W2S5O (C2/m) was studied in DFT-LDA (remark: doubtful: it includes the strain energy of another functional's geometry), where its energy of mixing from WO3 and WS3 in the P4/nmm structure equals 13.83 meV/atom.